Formula; Space group; Case; Functional; Remark; Result
ordered In0.6Ga0.4As0.6Sb0.4; Imm2, orthorhombic; -; GGA-PBEsol; -; V/N 28.4 Å^3/atom
SrNiBr6; R-3; -; SCAN+rVV10; -; electron effective mass m* 1.58 m_e
Be3CdS4 (beryllium cadmium sulfide); P-43m, cubic; on the lattice of Be3ZnS4; PET-OMat-S (machine-learned potential); -; "longitudinal wave velocity of the polycrystalline aggregate 6.662 km/s; S-wave velocity of the polycrystalline material 3.171 km/s; θD^el 422.9 K"
intermetallic VPd7; Fm-3m, cubic; -; r²SCAN; -; bulk modulus B0 180 GPa
HgAlGaSe2Te2; C2, monoclinic; -; HSE; -; electron effective mass m* 0.17 m_e
Ru2NiPdSi2 (ruthenium nickel palladium silicide); P4/mmm, tetragonal; -; r²SCAN; -; bulk modulus B0 218 GPa
intermetallic Hf2Sn; I4/mmm, tetragonal; +3% biaxial strain in the (001) plane, other dimensions held; DFT-LDA; -; avg. Fermi velocity vF 3.310 10⁵ m/s
intermetallic Co2PtCu; P4mm, tetragonal; -; WC; doubtful: it includes the strain energy of another functional's geometry; E_f 0.03 eV/atom